First-principles data

| compound | symmetry | system | method | remark | result |
|---|---|---|---|---|---|
| cubic Y₂O₃ | Ia-3 | substitutional Hf on the Y site next to the O vacancy, charge 0, spin 1/2, on the Y site with 6 O at a mean 2.28 Å, about C1 symmetry, nucleus: O with 4 Y at 2.23 to 2.26 Å, 2.24 Å from the atom with the most spin | PBEsol on HSE06 geometries | - | isotropic ¹⁷O hyperfine constant A_iso -4.32 MHz; ¹⁷O anisotropic HFCC A_aniso (A∥ = A_iso + 2A_aniso) -1.82 MHz; ¹⁷O quadrupole coupling constant -0.70 MHz; spin-up minus spin-down electron count in the atom's Voronoi cell 0.049 electrons |
| a-InZnO (In:Zn = 1:1) | - | In atom (bonded to 6 O; 3.43 Å from the defect) at interstitial H (charge +1; as a hydroxyl; nearest metals Zn at 2.5 Å, In at 2.6 Å, In at 2.6 Å, In at 2.7 Å and In at 3.1 Å) | HSE06 on r2SCAN geometries | such values missed their lab check, which had only other elements; a learned potential made the glass; includes a lasting rearrangement of the glass | C_Q(¹¹⁵In) 185 MHz |
| OsSi | Pm-3m | freestanding 0.21-nm-thick (110)-oriented thin film, thickness of 1 atomic plane | r2SCAN | magnetic here, unlike the bulk, perhaps spuriously | max. site magnetic moment 1.25 Bohr magnetons; minimum local magnetic moment (negative if antiparallel to the largest) -0.04 Bohr magnetons; summed site magnetic moments Σm_i per 2-atom cell 1.21 Bohr magnetons |
| CH₃ adsorbate on a NiAl(110) slab with Al/Ni termination and 3.7 preadsorbed C5H5 per nm² | - | periodic surface cell of 1.64 square nanometres | RPBE//rev-vdW-DF2 | the same calculation in rev-vdW-DF2 missed its lab check on clean surfaces; the clean surface's cell may differ in width | adsorption energy relative to that on the clean surface (positive = destabilized) 0.11 eV |
| monoclinic (P21/c) Hf0.75Zr0.25O2 with Si on 6.25% of the cation sites | - | stress-free, one quasi-random Hf23Zr7Si2O64 cell | r2SCAN+rVV10 | not checked against measurements | E − E_Pca2_1 -39.2 meV per formula unit |
| first intermediate species in the splitting of the W–O linkage of WO₂(OH)–OWO₂OH (a molecular cluster model of WO₃) by HF attack in water | - | 6 further explicit waters, etchant at 1 mol/L, a path on which the metal first binds the new group; at this point: with the bond whole and a new group other than water on the metal | ωB97M-V/SMD//B3LYP-D4 | - | W–O(leaving group) Wiberg bond index 0.83; intrinsic atomic orbital partial charge on the central tungsten atom 2.10 e; net atomic charge of the leaving O from IAO population analysis -0.82 e; W–F Wiberg index for the newly created bond 0.57 |
| the reaction AlH2I* → AlHI* + H* on Al/Cu-terminated θ-CuAl2(101) | - | - | harmonic transition-state theory on optB88-vdW//rev-vdW-DF2 | the same calculation in rev-vdW-DF2 missed its lab check on barriers | log10 k_f(200 °C) in s⁻¹ 11.1; log10 k_f(300 °C) in s⁻¹ 11.4; log10 k_f(400 °C) in s⁻¹ 11.6; log₁₀(k_−1/s⁻¹), reverse step, per site with θ = 1 for each reacting adsorbate, T = 300 °C 10.0; log10 γ at 300 °C, γ = reaction probability per gas-surface collision 0.0 |
| Ru(0001)-(2×2)-O (hcp hollow, 1/4 ML) | - | band of the antisymmetric Ru-O stretch of O bonded to three Ru and Ti (one mode per cell) at the reacting site after the step TiCl4 → TiCl3* + Cl*, slab model with a cell area of 1.0 nm² | r2SCAN+rVV10 | such values missed their lab check in r2SCAN+rVV10; the product may have lower forms | harmonic vibrational frequency 329 cm⁻¹ |
| interstitial Zn near the a-SiO₂/a-InGaZnO₄ interface in structure model 2 | - | 0.0 Å into the amorphous InGaZnO4 from interface 1, bonded to 4 O at charge +2 | HSE06 | one site in one model; the defect moves or rebonds away from this site | total spin magnetization in charge state +2 0.00 Bohr magnetons; minimum bond length at the Zn atom (Zn–O bond), charge state +2 1.905 Å; Q(Zn) from IAO analysis, charge state +2 1.51 e |
| perovskite BaTiO3 with 1 Sc for Ti and 1 F for O in 8 formula units | - | lowest arrangement found, stress-free, space group Cm, pseudocubic axes a ≤ b ≤ c, single domain at 0 K and fixed strain | LDA | the same calculation in r2SCAN+rVV10 missed its lab check; the cell is polar, so this may be a frozen ferroelectric's response | smallest eigenvalue of the static dielectric tensor 35.1; intermediate principal static dielectric constant 81.2; highest principal value of the static permittivity tensor 103 |
| ZnInGaO₄ | R3m | substitutional Co on the Zn site, ordered structure, charge state +1, 4 unpaired electrons, free-carrier scattering neglected, defect concentration 1 × 10²⁰ cm⁻³ | r2SCAN + T-matrix and Boltzmann transport | this method missed its lab check on dopants that give free carriers; the defect's scattering is probably a little low; leaves out scattering by the defect's spin or reorientation; the change in the bonds probably reaches beyond the atoms calculated; the real, disordered material conducts heat much less well | defect contribution to the mean phonon scattering rate at 0.5 THz 0.0035 ns⁻¹; defect contribution to the mean phonon scattering rate at 1 THz 0.073 ns⁻¹; defect contribution to the mean phonon scattering rate at 1.5 THz 0.62 ns⁻¹; defect contribution to the mean phonon scattering rate at 2 THz 3.1 ns⁻¹; defect contribution to the mean phonon scattering rate at 3 THz 31 ns⁻¹; defect contribution to the mean phonon scattering rate at 4 THz 22 ns⁻¹ |
| hexagonal La₂O₃ | - | substitutional Hf on the La site next to a H interstitial, global-minimum configuration found for each charge state | DD-r2SCAN | not checked against measurements | relaxation volume in charge state 0 0.3 Å3; biaxial strain coefficient of the formation energy, (001) plane, tensile strain positive, charge state q = 0 114 meV/%; lowest slope of formation energy vs. tensile strain among defect orientations, uniaxial stress along [100], charge 0 -3 meV/%; maximum ∂E_form/∂ε over orientations, uniaxial tension along [100] with lateral relaxation, charge state 0 34 meV/% |